- CsAuSiSe₃ in No. 12: DFT-HSE06 calculated band-gap energy 2.33 eV
- Nb₂AuGa in No. 123: DFT-r2SCAN Nb 4d electron count per atom (filled states) 4.3, normalized first moment of the occupied Nb 4d projected density of states about EF -2.13 eV, Au 5d electron count per atom (filled states) 9.4, normalized first moment of the occupied Au 5d projected density of states about EF -5.39 eV, Ga 4s electron count per atom (filled states) 1.1, normalized first moment of the occupied Ga 4s projected density of states about EF -7.17 eV
- C31H26N2O4S2 in P1: r²SCAN+rVV10 average atomic basin volume of carbon from Bader analysis 9.0 Å³, average atomic basin volume of hydrogen from Bader analysis 6.5 Å³, average atomic basin volume of oxygen from Bader analysis 19.2 Å³, average atomic basin volume of nitrogen from Bader analysis 11.2 Å³, average atomic basin volume of sulfur from Bader analysis 25.2 Å³
- ScInWO₆ in No. 163: DFT-r2SCAN unsigned quadrupole coupling constant (QCC) of In 16.5 MHz, highest ν_NQR(In) 2.76 MHz, principal component of the electric field gradient at the tungsten site 7.94 ×10²¹ V/m², quadrupole asymmetry parameter for tungsten 0.00, principal component of the electric field gradient at the oxygen site 4.62 ×10²¹ V/m², quadrupole asymmetry parameter for oxygen 0.49
- Hf5CrSb2 in I4/mcm: DFT-r2SCAN Sb 5p electron count per atom (filled states) 3.6, normalized first moment of the occupied Sb 5p projected density of states about EF -3.95 eV
- KVSbI6 in P312: r²SCAN+U+rVV10 shifted to the HSE06 gap static refractive index n(0) 2.28, ion-clamped dielectric constant 5.18, refractive index at a wavelength of 589 nm 2.49, Δn(λ → ∞) 0.094, birefringence (λ = 589 nm) 0.140, Abbe number 6.2
- Sc₂IrPt in No. 123: DFT-r2SCAN ε″ (interband, 0.5 eV) 71, ε″ (interband, 0.75 eV) 32, ε″ (interband, 1 eV) 17, ε″ (interband, 1.25 eV) 14, ε″ (interband, 1.5 eV) 13, ε″ (interband, 2 eV) 8.8
- Eu₂SiS₄ in No. 4: DFT-r2SCAN saturation magnetization 0.98 T
- BaSrNiGa in No. 160: r²SCAN+rVV10 B0 19 GPa
- PtInGa in Pnma: DFT-r2SCAN ε″ (interband, 3 eV) 11, ε″ (interband, 5 eV) 4.2
- YCr(PO₄)₂ in No. 164: r²SCAN+U shortest P–O bond length 1.52 Å, shortest Cr–O bond length 1.96 Å, shortest Y–O bond length 2.41 Å
- Nb2Rh3Pt3 in Pmmm: DFT-r2SCAN ε″ (interband, 0.5 eV) 38, ε″ (interband, 0.75 eV) 55, ε″ (interband, 1 eV) 42, ε″ (interband, 1.25 eV) 34, ε″ (interband, 1.5 eV) 36, ε″ (interband, 2 eV) 40